DFT results

HSE06 on r²SCAN geometries predicts that a Ga atom (bonded to 4 O; 3.40 Å from the defect) at interstitial H (charge +1; as a hydroxyl; nearest metals Ga at 2.4 Å, Ga at 2.5 Å, In at 2.5 Å, Ga at 2.8 Å and Ga at 2.9 Å) in amorphous oxide of In and Ga in the atomic ratio 1:5 (remark: such values missed their lab check; a learned potential made the glass) has a ⁷¹Ga quadrupolar coupling constant C_Q of 22.2 MHz.
PBEsol on rescaled r²SCAN geometries (VASP) predicts that C on Sb's site at the antiphase boundary on (110) in GaSb (space group F-43m) (charge -1) (remark: not checked against measurements) has a segregation energy at the site closest to the fault plane (negative = bound) of 0.173 eV and a minimum segregation energy among sites near the fault, negative if attractive of -0.012 eV.